| Crystal | Symmetry | Method | Maximum local magnetic moment [Bohr magnetons] | μ_0M_s [T] | Energy by which FM order is favored over the best competing order [meV per magnetic atom] |
|---|---|---|---|---|---|
| Tl2NiCoCl6 | Pmma | r2SCAN+U | 2.64 | 0.00 | -99 |